Simulation summary

1. tungsten(VI) oxide (#62): HSE06 calculated bandgap energy 3.00 eV [experiment: WO3 (phase not stated): band gap 2.8 eV (indirect, approximate)]
2. AuCaC3 (#164): r2SCAN net spin moment 0.00 μB/atom
3. TiGa2Li2GeO8 (#17), H at an interstitial site (H_i): the study of a defect (r2SCAN, against HSE06's band edges, with one trapped carrier's self-interaction removed) E_f(defect) at E_F = (E_V + E_C)/2 for the most favorable chemical potentials 0.25 eV
4. Si6N7 (#175): r2SCAN density 2.39 g/cm^3, decomposition energy (negative if stable) 197 meV atom⁻¹, cohesion energy 5.74 eV per atom
5. CoNi3Te8 (#51): r2SCAN mean atomic volume 25.0 Å³ per atom
6. TiHf2ScC4 (#166): r2SCAN modulus of rigidity (G) 153 GPa, elastic modulus (E) 373 GPa
7. K2CeY2Zr2O10 (I4/mmm): r2SCAN bulk modulus B 110 GPa
8. Zn2SrO3 (#71): HSE06 net spin moment 0.00 μB/atom
9. LiCuIn2S4 (I-4): HSE06 with spin-orbit coupling calculated bandgap energy 2.02 eV
10. Ti3AlGeSi4 (Cmcm), (001) surface: r2SCAN vacuum work function 4.48 eV
11. Al2Zr2BaO (#123): r2SCAN bulk modulus B 73 GPa
12. Pt6B (#15), (111) surface plane: r2SCAN vacuum work function 5.51 eV
13. ScNa2SbTe4 (#10), neutral Sb vacancy (V_Sb), antimony chemical potential at its upper limit: r2SCAN+rVV10 energy of formation 2.18 eV
14. Ga5Pd3La2 (#72), (101) surface plane: the study of adsorption in HSE06+D4 (starting from r2SCAN's structures) ΔE_ads of H (HSE06-D4) -0.42 eV, CO adsorption energy (HSE06+D4) -1.20 eV, E_ads(H) − E_ads(CO) (HSE06+D4) 0.77 eV
15. Ga32As31 (#215), (110) surface plane: PET-MAD, on structures that it relaxed and DFT didn't (remark: on the Ga8As7 side of (110), next to As and Ga) H2 dissociation final-state energy E_FS (adjacent fragments, ML potential energies and geometries) -0.47 eV
16. Be6Cu2Pd (#166), neutral Be vacancy (V_Be), beryllium chemical potential at its upper limit: r2SCAN+rVV10 energy of formation 0.93 eV
17. MgTa2F12·2H2O (P-1), no spin: r2SCAN+rVV10 mean atomic volume 12.3 Å³ per atom
18. copper(I) perrhenate (#14): r2SCAN+U modulus of rigidity (G) 20 GPa, elastic modulus (E) 53 GPa
19. CoMgS2 (#122): r2SCAN bulk modulus B 67 GPa
20. Zn7Cd3Cl16 (#2): DD-r2SCANH with spin-orbit coupling E_g^dir − E_g (DD-r2SCANH) 0.06 eV
21. BaMg3Al2Si2O10F2 (P-1): r2SCAN ΔH_f -3.35 eV per atom
22. KSc2O2N (P-3m1): r2SCAN+rVV10 density 3.80 g/cm^3, decomposition energy (negative if stable) 2 meV atom⁻¹, cohesion energy 6.12 eV per atom
23. Ga2Ni3Ge (#191): r2SCAN modulus of rigidity (G) 69 GPa, elastic modulus (E) 180 GPa
24. In4Ni3Rb (#166): r2SCAN+rVV10 weighted surface energy of the Wulff shape 0.32 J/m², percentage area of the main crystallographic form in the equilibrium habit 79 %, flatness of the Wulff polyhedron 6.89, elongation of the Wulff shape 1, equilibrium morphology sphericity 0.53, formation energy of a 5-nanometer particle -0.103 eV per atom
25. Ga15V48BC16 (#25), (001) surface plane: r2SCAN surface formation energy 2.57 J/m²
26. Sc2CO (#166): r2SCAN density 4.09 g/cm^3, decomposition energy (negative if stable) 20 meV atom⁻¹, cohesion energy 6.75 eV per atom, N(E_F) 0.02 per eV per atom
27. LaDyO2Cl2 (Pmma): r2SCAN+rVV10 modulus of rigidity (G) 34 GPa, elastic modulus (E) 91 GPa
28. TiGa5O9F (#12): rev-vdW-DF2 density 5.29 g/cm^3, decomposition energy (negative if stable) 48 meV atom⁻¹
29. Zr4SiB2N2 (#187): r2SCAN mean atomic volume 12.9 Å³ per atom
30. Ga2Zn7Pt7Ni2 (#65), (110) surface plane, spin-paired calculation: r2SCAN surface formation energy 1.70 J/m²
31. Ca6N2Te3 (#167): HSEsol ΔH_f -1.48 eV per atom
32. PaMg2N3 (#12): r2SCAN ΔH_f -1.38 eV per atom